[optB88-vdW] HfSn3O8 in P-4m2, -1.5% uniaxial strain along [001]: energy relative to the unstrained cell = 1.056 meV/atom, uniaxial stress, positive in tension = -1.684 GPa
[hybrid DFT (HSE06)] InSiO3 in P-31m: computed band gap = 3.31 eV
[rVV10] LuScO2BrCl in Pmm2: lowest optical phonon at the zone centre (negative if imaginary) = 37.43 cm⁻¹
[DFT (r2SCAN)] tetragonal ScTiIrGa in P4mm: lattice constant a = 2.998 Å, lattice constant c = 7.355 Å, density = 8.909 g/cm³, mean distance to the nearest neighbour = 2.727 Å